Calculated properties

hybrid DFT (HSE06) gives Li₄NBr (P4̄3m) a calculated energy band gap of 1.44 eV.

DFT-PBEsol predicts that CdHgSe₂ (P4/mmm) has a calculated energy band gap of 0.00 eV.